| crystal | space group | system | theory | aluminum-27 nuclear quadrupole coupling eQV_zz/h [MHz] | spin density integrated over the atom's Voronoi cell [electrons] |
|---|---|---|---|---|---|
| wurtzite AlN | P63mc | Mg on Al's site next to Zn on Al's site, charge 0, spin 1, about Cs symmetry, nucleus: Al with 4 N at 1.84 to 1.92 Å, 3.84 Å from the atom with the most spin, mean of 2 alike | r2SCAN on HSE06 geometries | 4.90 | -0.002 |